Simulation summary

diamond cubic Si (Fd-3m), interstitial C next to interstitial N, charge 0, spin 1/2, about Cs symmetry, nucleus: Si with 1 N at 1.74 Å, 1 C at 1.84 Å and 3 Si at 2.32 to 2.50 Å, 1.84 Å from the atom with the most spin, mean of 2 alike | PBEsol on HSE06 geometries (remark: the isotropic part lacks core polarization) | isotropic hyperfine interaction with the ²⁹Si nucleus 16.6 MHz | anisotropic ²⁹Si hyperfine constant b (A∥ = a + 2b) -0.29 MHz
4H-carborundum, Fe interstitial (Feᵢ), 4H polytype, charge +1, spin 3/2, about C3v symmetry, nucleus: Si with 4 C at 1.86 to 1.94 Å and 1 Fe at 2.48 Å, 2.48 Å from the atom with the most spin, mean of 3 alike | r2SCAN on HSE06 geometries (remark: the isotropic part lacks core polarization) | isotropic hyperfine interaction with the ²⁹Si nucleus -5.23 MHz | anisotropic ²⁹Si hyperfine constant b (A∥ = a + 2b) 0.66 MHz
zinc-blende SiGe, Cu substitutional on Si (Cu_Si), an ordered alloy, charge -2, spin 1/2, about Cs symmetry, nucleus: Si with 4 Ge at 2.40 to 2.41 Å, 6.12 Å from the atom with the most spin, mean of 2 alike | DD-PBE0 on HSE06 geometries (remark: the isotropic part lacks core polarization) | isotropic hyperfine interaction with the ²⁹Si nucleus -7.52 MHz | anisotropic ²⁹Si hyperfine constant b (A∥ = a + 2b) -1.68 MHz
low quartz (silicon dioxide), H–F complex (Hᵢ–F_O), charge -1, spin 1/2, about C1 symmetry, nucleus: Si with 1 H at 1.63 Å, 3 O at 1.67 to 1.71 Å, 1 F at 1.68 Å and 1 Si at 2.58 Å, 2.58 Å from the atom with the most spin | PBEsol on HSE06 geometries (remark: this charge is never the stable one; the isotropic part lacks core polarization) | isotropic hyperfine interaction with the ²⁹Si nucleus 9.46 MHz | anisotropic ²⁹Si hyperfine constant b (A∥ = a + 2b) -9.15 MHz
β-trisilicon tetranitride (P6₃/m), vacancy–Si complex (V_N–Si_N), charge +1, spin 1/2, on the N site with 3 Si at a mean 1.73 Å and the N site with 3 Si at a mean 1.74 Å, about C1 symmetry, nucleus: Si with 3 N at 1.73 to 1.74 Å, 3.02 Å from the atom with the most spin | DD-PBE0 on HSE06 geometries (remark: the isotropic part lacks core polarization) | isotropic hyperfine interaction with the ²⁹Si nucleus -303 MHz | anisotropic ²⁹Si hyperfine constant b (A∥ = a + 2b) -24.4 MHz